Computed values

monoclinic zirconium oxide (No. 14), point defect $\mathrm{Fe_{Zr}}$, spin-polarized, total moment 4 μB at charge state 0 and 5 μB at charge state -1 by DD-r²SCAN (remark: the spin is unsure; such values missed their lab check) => lattice relaxation energy in charge state 0, starting from the relaxed structure of charge state -1 0.87 eV, HR factor, q = 0, starting at the q = -1 geometry 20, 1D effective phonon energy ħΩ, charge 0, 0/-1 CCD 35 meV, lattice relaxation energy in charge state -1, starting from the relaxed structure of charge state 0 1.20 eV, HR factor, q = -1, starting at the q = 0 geometry 29, 1D effective phonon energy ħΩ, charge -1, 0/-1 CCD 36 meV